Calculated properties

InS, sheet by LDA => ionization potential (IP) 6.49 eV
monoclinic ordered Ge<sub>0.5</sub>Si<sub>0.5</sub>O<sub>2</sub>(100) surface (C2/m), 8.7 Å thin film by PBEsol+D3(BJ) => ionization potential (IP) 6.15 eV
monoclinic HfSnS<sub>4</sub> (P2/m), atomically thin sheet, 1L by PBE+D3(BJ) => ionization potential (IP) 6.53 eV
Al3AsSb2 (Imm2), (010) surface, 19.1 Å film by r²SCAN => ionization potential (IP) 5.14 eV
Sb3GaSe4Te2, sheet by LDA (remark: doubtful) => ionization potential (IP) 5.02 eV
trigonal Ga<sub>5</sub>AlN<sub>6</sub>(10-10) surface (P31m), 14.4 Å thin film by PW91 => ionization potential (IP) 5.86 eV
monoclinic ordered W<sub>0.5</sub>Mo<sub>0.5</sub>Se<sub>2</sub> (C2/m), atomically thin sheet, 2L by r²SCAN => ionization potential (IP) 5.26 eV
Ga3PAs2 (Pmn21), (100) surface, 4.0 Å film by GGA-PBEsol => ionization potential (IP) 5.34 eV
β-Si<sub>3</sub>N<sub>4</sub>(0001) surface, 5.8 Å thin film by GGA-PBEsol => ionization potential (IP) 6.22 eV
HfNCl (Pmmn), sheet, 1 layer by PBE+D3(BJ) => ionization potential (IP) 6.15 eV
GeSi2 (C2/m), (100) surface, 17.7 Å film, hydrogen-capped by GGA-PBE => ionization potential (IP) 4.53 eV
orthorhombic ordered Hf<sub>0.5</sub>Zr<sub>0.5</sub>O<sub>2</sub>(100) surface (Cmmm), 13.7 Å thin film by HSE06@PBE => ionization potential (IP) 8.58 eV